We ran r²SCAN+rVV10 on monoclinic LuCsGeSe₃ (P2₁/m, monoclinic) and found that its calculated lowest direct bandgap is 1.27 eV.
When monoclinic NbULi₂O₆ (P2₁/c, monoclinic) is calculated with hybrid DFT (HSE06), the calculated lowest direct bandgap is 3.28 eV.